Calculations on CsPb<sub>2</sub>Br<sub>5</sub> (I4/mcm, tetragonal) with DFT-LDA yield a hole mass (harmonic mean over directions) of 1.159 m_e.

Calculations on CdZn4Se5 (I-4m2) (+1.5% shear strain between [110] and [001]) with GGA-PBEsol yield a hole mass (harmonic mean over directions) of 0.210 m_e.